First-principles data

Calculations on the formation of Al(CH₃)₂* and H* from AlH(CH₃)₂* on the Al/Ir-terminated IrAl(110) slab with Al preadsorbed at an areal density of 3.9 nm⁻² (supercell area of 1.02 nm²) with RPBE//rev-vdW-DF2 (remark: it may split as it lands; no saddle was found on the path) yield an energy barrier of the proposed pathway from the adsorbed reactant of 0.15 eV.
Calculations on the reaction cyclo[C(CH3)(SiI)CHCHCHCH]* → cyclo[C(CH3)(Si)CHCHCHCH]* + I* on Si-terminated HfSi(210) (axes b < c < a) with rev-vdW-DF2 (remark: this method missed its lab check; no saddle, as the path falls straight to the products) yield an energy barrier of the proposed pathway from the adsorbed reactant of 0.26 eV.
Calculations on dissociation of adsorbed AlI₄ into AlI₃* and I* on Al-terminated ZrAl₃(110) (D0₂₃ structure) with rev-vdW-DF2 (remark: this method missed its lab check; no saddle, as the path falls straight to the products) yield an energy barrier of the proposed pathway from the adsorbed reactant of 0.04 eV.
With RPBE//rev-vdW-DF2, we obtain for ligand detachment from adsorbed Ir(cyclo[C(CH₂CH₂)CHCHCHCH])(cod) to form Ir(cod)* and cyclo[C(CH₂CH₂)CHCHCHCH]* on Ir(100) (cod: 1,5-cyclooctadiene) (remark: an adsorbate's ring lies on the surface, and has nearly left its metal; close to its periodic image, so may depend on the cell's size; the barrier may be far too high, as the path may not begin at the reactant's lowest pose; no saddle, as the path falls straight to the products) an energy barrier of the proposed pathway from the adsorbed reactant of 0.23 eV.